DFT results

NbFeSb [F-43m], (110) surface, 10.5 Å film | DFT (PBE) (remark: doubtful) | surface energy 1.94 J m⁻²
2H-CuInO₂ [P6₃/mmc], (112̄0) slab, 5.0 Å film | PET-MAD-S 1.6 (machine-learned potential) | surface energy 1.11 J m⁻²
wurtzite BN, (112̄0) slab, 7.7 Å film | MACE-MPA-0 (machine-learned potential) | surface energy 2.81 J m⁻²
rhombohedral LaYSb₂ [R3̄m], (112̄0) slab, 4.5 Å film | MACE-MPA-0 (machine-learned potential) | surface energy 0.83 J m⁻²
hcp Pd [P63/mmc], (10-10) surface, 14.1 Å film | SevenNet-l3i5 (machine-learned potential) | surface energy 1.02 J m⁻² [experiment: Pd (fcc, Fm-3m): mean surface energy = 2.1 J/m²]
tetragonal Cs₅Sr₂Sb₃ [I4/mmm], (100) slab, 5.9 Å film | r2SCAN meta-GGA (remark: doubtful: it includes the strain energy of another functional's geometry) | surface energy 0.23 J m⁻²
tetragonal GeSc₂Te₄ [I4̄m2], (100) slab, 5.8 Å film | DFT (PBE) (remark: doubtful: it includes the strain energy of another functional's geometry) | surface energy 0.14 J m⁻²
α-MoGe₂, (001) slab, 8.5 Å film | MACE-MPA-0 (machine-learned potential) | surface energy 1.96 J m⁻²
hexagonal NbMoN₂ [P6̄m2], (112̄0) slab, 4.4 Å film | AM05 (remark: doubtful: it includes the strain energy of another functional's geometry) | surface energy 2.21 J m⁻²
LaNiBP [P4/nmm], (100) surface, 8.1 Å film | r2SCAN meta-GGA | surface energy 1.20 J m⁻²
orthorhombic PdNiSi₂ [Pmn2₁], (010) slab, 10.7 Å film | DFT (PBE) | surface energy 1.64 J m⁻²
W2Ni [I4/mmm], (101) surface, 8.9 Å film | DFT (PBEsol) | surface energy 3.28 J m⁻²
cubic ZrN, (110) slab, 6.4 Å film | PET-OMat-S (machine-learned potential) | surface energy 2.31 J m⁻²
tetragonal CoCu₂ [I4/mmm], (110) slab, 5.2 Å film | MEAM (force field) | surface energy 1.59 J m⁻²
BaCd2Sb2 [P-3m1], (10-11) surface, 3.7 Å film | DFT (PBEsol) | surface energy 0.40 J m⁻²
wurtzite CdSe [P6₃mc], (101̄0) slab, 15.2 Å film | Stillinger-Weber (force field) | surface energy 0.68 J m⁻²
cubic Ta₂ReRu [Fm3̄m], (110) slab, 4.5 Å film | DFT (PBEsol) (remark: doubtful: it includes the strain energy of another functional's geometry) | surface energy 2.74 J m⁻²
B3NP2 [Imm2], (100) surface, 6.0 Å film | r2SCAN meta-GGA | surface energy 1.24 J m⁻²
trigonal Ti₂InN₃ [P3̄m1], (101̄0) slab, 10.6 Å film | MACE-MPA-0 (machine-learned potential) | surface energy 1.12 J m⁻²
thortveitite (Sc₂Si₂O₇) [C2/m], (110) slab, 10.2 Å film | DFT (PBEsol) | surface energy 0.95 J m⁻²
hexagonal CaAgP [P6̄2m], (101̄0) slab, 6.1 Å film | SevenNet-0 (machine-learned potential) | surface energy 0.85 J m⁻²
hexagonal Ru₃Ga [P6₃/mmc], (0001) slab, 4.3 Å film | LDA (VWN) (remark: doubtful: it includes the strain energy of another functional's geometry) | surface energy 2.10 J m⁻²
alpha-Fe₂O₃, (0001) slab, 8.8 Å film | DFT (PBEsol) (remark: doubtful) | surface energy 1.36 J m⁻² [experiment: Fe2O3 (haematite, R-3c): mean surface energy = 1.357 J/m² (surface free energy in vacuo)]
α-quartz SiO₂, (0001) slab, 9.2 Å film | DFT (PBEsol) (remark: doubtful: it includes the strain energy of another functional's geometry) | surface energy 2.35 J m⁻² [experiment: SiO2 (quartz, P3121): mean surface energy = 0.78 J/m² (powder)]
tetragonal MnAu₂ [I4/mmm], (001) slab, 8.7 Å film | DFT-LDA | surface energy 2.15 J m⁻²
PdNiGeSi [Pmn21], (100) surface, 7.0 Å film | RPBE (remark: doubtful: it includes the strain energy of another functional's geometry) | surface energy 1.14 J m⁻²
orthorhombic CoAgSn₂ [Pmn2₁], (100) slab, 3.9 Å film | DFT (PBEsol) | surface energy 0.85 J m⁻²
L10 AuAg, (110) slab, 12.3 Å film | DFT (PBE) | surface energy 0.89 J m⁻²
tetragonal CoNiAl₂ [P4/mmm], (110) slab, 6.0 Å film | DFT (PBEsol) | surface energy 2.08 J m⁻²
β-Si₃N₄, (0001) slab, 7.3 Å film | WC (remark: doubtful: it includes the strain energy of another functional's geometry) | surface energy 2.86 J m⁻² [experiment: Si3N4 (phase not stated): mean surface energy = 1.8 J/m² (clean powder)]
tetragonal Ta₂Si [I4/mcm], (101) slab, 3.9 Å film | DFT (PBE) | surface energy 2.43 J m⁻²
trigonal IrCuAl₃ [P3m1], (112̄0) slab, 8.4 Å film | DFT-LDA (remark: doubtful: it includes the strain energy of another functional's geometry) | surface energy 1.74 J m⁻²